Calculated properties

Q: What does LAK ΔSCF on r2SCAN geometries give for an O atom (neighbours Zn at 1.90 Å (which has 4 O), Zn at 1.97 Å (4 O), Zn at 2.00 Å (4 O), Zn at 2.09 Å (5 O); 3.06 Å from the defect) at an O vacancy holding one H (charge -1; as H on metal; the missing O was bonded to 2 Ga and 2 Zn; nearest metals Ga at 1.3 Å, Zn at 1.8 Å, Zn at 2.0 Å, Zn at 3.1 Å and Ga at 3.6 Å) in amorphous mixed oxide of indium, gallium and zinc in the atomic proportions 1:3:6 (remark: not checked against measurements; a learned potential made the glass; metals trap two of the electrons, and in HSE06 such forms are almost never as stable as charge +1; includes a lasting rearrangement of the glass; without the cell's charged background, about 0.2 eV higher per unit of positive charge)?
A: The oxygen 1s core-level binding energy minus its mean value in the film without defects is -0.19 eV.